bare In0.5Ga0.5As(110), surface As atom (bonded to Ga and 2 In; level with the surface's top heavy atom; one of 3 alike) by r²SCAN+rVV10 (remark: the alloy is an ordered stand-in) => length of the As–Ga bond 2.42 angstrom, minimum As–In bond length 2.60 angstrom, maximum As–In bond length 2.65 angstrom